r²SCAN gives Sc3Ir2Ga9 [Immm, #71] an EFG tensor eigenvalue V_zz for Ir of -9.10 ×10²¹ V/m², an EFG asymmetry (Ir) of 0.80, an absolute value of eQV_zz/h at the iridium nucleus of 180 MHz and a position of the highest-frequency peak in the iridium NQR spectrum of 99.0 MHz.
r²SCAN gives Ta2AuAl3 [P6_3/mmc, #194] an EFG tensor eigenvalue V_zz for Au of 5.82 ×10²¹ V/m² and an EFG asymmetry (Au) of 0.00.